DFT results

| Compound | System | Theory | Remark | Result |
|---|---|---|---|---|
| hydroxylated m-HfO₂(1̄11) termination (per nm²: 2.3 terminal OH, 2.3 μ-OH, 2.3 H₂O) | surface Hf atom (bonded to 7 O; 2.6 Å below the surface's top heavy atom; one of 9 alike) | PBEsol ΔSCF on r2SCAN+rVV10 geometries | its lab check passed, but had no case like this; its calibration, in a metal, may not carry over; less sure for a transition metal in a compound | vacuum-referenced Hf 4f7/2 core-level binding energy calibrated against one experimental peak 20.68 eV |
| low-cristobalite SiO₂ (101) facet terminated by single silanols at 4.9/nm² | Hf atom (in HHfI2O; bonded to O and 2 I, and to 2 O of the surface) of the adsorbed product of the step O-HfI3* + H2O → O-HfI2(OH)* + HI (earlier: HfI4 binds at O-H and loses I as HI), adsorbate coverage of 0.61 per nm² | HSE06 ΔSCF on r2SCAN+rVV10 geometries | its lab check passed, but had no case like this; its calibration, in a metal, may not carry over; the product may have lower forms; less sure for a transition metal in a compound | Hf 4f7/2 core-electron binding energy (CEBE) from the adsorbate-free substrate's vacuum level on a scale anchored to one measured line 22.97 eV |